A freestanding 0.68 nm thick membrane with (110) surface orientation, made of MoSi2 [I4/mmm] (3 atomic layers, with 5.6 H atoms/nm² adsorbed in an ordered layer on the top face) was studied in r2SCAN, where its density of states at the Fermi level (per atom of the conductor) equals 0.308 states/(eV atom).